{"compound": "Si5C3", "space_group": "P-43m", "method": "DFT-PBEsol", "alloy formation energy referenced to the Fd-3m phases of carbon and silicon [meV per atom]": 155.8}
{"compound": "SiC3", "space_group": "P-4m2", "method": "Tersoff (force field)", "remark": "doubtful: the cell and its end members may not have kept one structure", "alloy formation energy referenced to the Fd-3m phases of carbon and silicon [meV per atom]": 300.8}